Calculated properties

At the PET-OMAD-S (machine-learned potential) level, rhombohedral Hf5C2N3 in R-3m, #166 shows a GH of 166.6 GPa, a VRH-averaged elastic modulus E of 408.6 GPa, a single-crystal elastic constant C11 of 462.3 GPa, a single-crystal elastic constant C12 of 130.4 GPa, a single-crystal elastic constant C13 of 156.8 GPa and a single-crystal elastic constant C33 of 428.0 GPa.

According to MACE-MPA-0 (machine-learned potential), CdMg3O4 in Pm has a GH of 35.37 GPa, a VRH-averaged elastic modulus E of 94.63 GPa, a maximum zone-centre phonon frequency ω_max of the modelled cell of 544.9 cm-1, a Voigt-Reuss-Hill Poisson ratio ν_VRH of 0.338, a longitudinal sound velocity vl (polycrystalline) of 6.080 km s⁻¹ and a transverse elastic wave velocity in the polycrystal of 3.009 km s⁻¹.

According to PET-OMat-S (machine-learned potential), hexagonal Ni2CdPb in P-6m2, #187 has a GH of 40.41 GPa, a VRH-averaged elastic modulus E of 105.9 GPa, a single-crystal elastic constant C11 of 161.8 GPa, a single-crystal elastic constant C12 of 75.67 GPa, a single-crystal elastic constant C13 of 52.04 GPa and a single-crystal elastic constant C33 of 155.5 GPa.

At the PET-OMat-S (machine-learned potential) level, hexagonal ordered Ta0.5Nb0.5N in P-6m2, #187 shows a GH of 218.0 GPa, a VRH-averaged elastic modulus E of 536.4 GPa, a single-crystal elastic constant C11 of 615.6 GPa, a single-crystal elastic constant C12 of 192.0 GPa, a single-crystal elastic constant C13 of 151.6 GPa and a single-crystal elastic constant C33 of 770.8 GPa.

At the MACE-MPA-0 (machine-learned potential) level, ZnSnO3 in R32 shows a GH of 49.79 GPa, a VRH-averaged elastic modulus E of 135.1 GPa, a single-crystal elastic constant C11 of 246.5 GPa, a single-crystal elastic constant C12 of 141.6 GPa, a single-crystal elastic constant C13 of 101.0 GPa and a single-crystal elastic constant C33 of 238.2 GPa.

At the PET-OMat-S (machine-learned potential) level, monoclinic ordered In0.75Ga0.25Sb in Pm, #6 shows a GH of 19.44 GPa, a VRH-averaged elastic modulus E of 49.56 GPa and a maximum zone-centre phonon frequency ω_max of the modelled cell of 185.0 cm-1.

At the PET-OMAD-S (machine-learned potential) level, Nb3CN2 in Amm2 shows a GH of 145.1 GPa, a VRH-averaged elastic modulus E of 369.3 GPa and a maximum zone-centre phonon frequency ω_max of the modelled cell of 729.4 cm-1.

At the PET-OMat-S (machine-learned potential) level, monoclinic ordered NbMoSe0.5S2.5 in Pm, #6 shows a GH of 52.24 GPa, a VRH-averaged elastic modulus E of 128.8 GPa, a maximum zone-centre phonon frequency ω_max of the modelled cell of 417.2 cm-1, a formation energy referenced to the P21/m phases of NbMoSe3 and NbMoS3 of 6.697 meV/atom, a Voigt-Reuss-Hill Poisson ratio ν_VRH of 0.232 and a longitudinal sound velocity vl (polycrystalline) of 5.105 km s⁻¹.